Computed values

Formula & Space group & Functional & Result \\
\hline
BaYZn2Ge2 & P-3m1 & r²SCAN & number of electrons in occupied 4s states per Ge atom 1.6; DOS-weighted average of E − EF over occupied Ge 4s states -8.81 eV; number of electrons in occupied 4p states per Ge atom 3.9; DOS-weighted average of E − EF over occupied Ge 4p states -2.51 eV \\
Na2InCrO4 & P2/m & r²SCAN+U & mean Na Bader volume 7.8 Å3; mean In Bader volume 11.5 Å3; mean Cr Bader volume 8.2 Å3; mean O Bader volume 13.8 Å3 \\
Ba2CuGa3 & Pmm2 & r²SCAN & (ρλ)_max (worst transport axis) 54.5 ×10⁻¹⁶ Ω m²; spin polarization P of the electric current -5 % \\
Sr2VO4Cl & Pbcm & r²SCAN & principal component of the electric field gradient at the vanadium site 3.67 ×10²¹ V/m²; η of the EFG at V 0.01; size of the V NMR quadrupolar coupling CQ 4.61 MHz; max. NQR freq. (V) 0.988 MHz; principal component of the electric field gradient at the chlorine site -3.01 ×10²¹ V/m²; η of the EFG at Cl 0.29 \\
C12H11ClN2O & P2_1 & r²SCAN+rVV10 & me* (3° from a*) 16 m_0; effective electron mass in the b direction 43 m_0 \\
Sr2YSnO6 & P2_1/c & r²SCAN & plasma energy 0.73 eV; vF,rms 0.82 ×10⁵ m/s; interconnect figure of merit ρλ 81.7 ×10⁻¹⁶ Ω m²; minimum plasma frequency 0.58 eV; ħω_p (max) 0.86 eV; ρ × λ (best axis) 65.5 ×10⁻¹⁶ Ω m² \\
Rb2K3F5 & C2/m & r²SCAN with spin–orbit coupling & spin splitting ΔEVB 0.00 meV; valence-band spin-splitting strength αv 0.00 eV Å; conduction band spin-splitting energy 0.00 meV; spin-splitting strength α in the conduction band 0.00 eV Å \\
TmIrGe & Pnma & r²SCAN & bulk modulus B 154 GPa \\
Mn3FeS4 & P-43m & r²SCAN shifted to the HSE06 gap & static index of refraction (electronic only) 2.29; electronic dielectric constant 5.22; n(589 nm) 2.47; direct absorption onset at α = 1 μm⁻¹ 2.48 eV; computed blueshift of the absorption onset from the bandgap 0.47 eV; direct absorption onset at α = 10 μm⁻¹ 2.49 eV \\
RbTl3Br6 & P2_1/c & r²SCAN+rVV10 & computed Eg^dir (with SOC) 1.82 eV \\
Sr2Au6GaSn & Pmmn & r²SCAN & size of the Ga NMR quadrupolar coupling CQ 12.8 MHz; max. NQR freq. (Ga) 7.26 MHz; principal component of the electric field gradient at the tin site 8.44 ×10²¹ V/m²; η of the EFG at Sn 0.95 \\
Ag3Bi3ZrSe8 & R-3m & r²SCAN+rVV10 shifted to the HSE06 gap & static index of refraction (electronic only) 3.90; electronic dielectric constant 15.2; n(589 nm) 5.74; long-wavelength birefringence 0.443; birefringence at 589 nm 1.217; direct absorption onset at α = 1 μm⁻¹ 1.66 eV \\